{"formula": "Ag₂S₂O₇ (silver pyrosulfate)", "sg": "P1̄", "case": "(010)-oriented surface, top layer O, then O, from the bulk band edges", "xc": "r²SCAN", "ionization energy [eV]": 7.37}
{"formula": "VSrF₅", "sg": "P2₁/c", "case": "(010)-oriented surface, top layer a half layer of F, then F, from the bulk band edges", "xc": "HSE", "ionization energy [eV]": 7.13}
{"formula": "K2FeP2O7", "sg": "P-421m", "case": "(001) surface, ending in 2 K over 2 O, from the bulk band edges", "xc": "r2SCAN+U", "ionization energy [eV]": 2.58}
{"formula": "Cu₂SrSiS₄", "sg": "I4̄2m", "case": "(001)-oriented surface, top layer a half layer of Cu, then 2 S, from the bulk band edges", "xc": "r²SCAN", "ionization energy [eV]": 5.06}